[DFT-PBE] MgAl2SiO6 (P-6m2): cell volume per atom = 9.8 A^3/atom
[DFT-PBE] Ge2SbBiS5 (P3m1): calculated electronic band gap = 0.49 eV
[DFT-PBE] Ba2ScTaO6 (Amm2): enthalpy of formation = -3.13 eV/atom
[DFT-PBEsol] YSc2InN4 (I4/mmm), +6.75% shear strain between [110] and [001]: calculated E_g (direct) = 0.440 eV
[DFT-PBEsol] NaTiNBr (R3m): enthalpy of formation = -1.11 eV/atom
[vdW-DF2] YRuBi (F-43m): single-crystal elastic constant C44 = 22.99 GPa, Hill-averaged Poisson ratio = 0.338, aggregate compressional wave velocity V_P = 3.623 km/s, transverse acoustic velocity v_T in polycrystalline form = 1.794 km/s, Debye temperature from elastic wave velocities = 199.4 K
[SevenNet-0 (machine-learned potential)] NiZnInAs (P3m1): single-crystal elastic constant C44 = 10.65 GPa, Hill-averaged Poisson ratio = 0.424, aggregate compressional wave velocity V_P = 3.705 km/s, transverse acoustic velocity v_T in polycrystalline form = 1.346 km/s, Debye temperature from elastic wave velocities = 174.0 K
[DFT-PBE] CaMgHf2P4 (P4/mmm) (remark: doubtful): DOS within ~0.2 eV of E_F = 0.237 states/eV per atom